Ag2CuPO4 (010) surface (P1), terminated by half a plane of Ag over O, Ag and PO and, on the other side, terminated by half a plane of Ag over Cu by DFT-r2SCAN → average surface formation energy 0.57 J/m2, mean tensile surface stress τ (in-plane average) -1.2 N/m
Ti5B6 (001) surface (Cmmm), terminated by Ti2B4 over Ti3B2 and, on the other side, terminated by Ti3B2 over Ti2B4 by DFT-r2SCAN → average surface formation energy 3.64 J/m2, mean tensile surface stress τ (in-plane average) 1.6 N/m
Mg3MnNi2 (110) surface (Fd-3m), terminated by 2 Mg over Mn and Ni and, on the other side, terminated by 2 Mg over Ni by DFT-r2SCAN → average surface formation energy 1.41 J/m2, mean tensile surface stress τ (in-plane average) 0.9 N/m
ScMgGa2 (P4/mmm), (001) surface, ending in ScMg over 2 Ga and, on the other side, ending in 2 Ga over ScMg by DFT-r2SCAN → average surface formation energy 1.66 J/m2, mean tensile surface stress τ (in-plane average) 0.0 N/m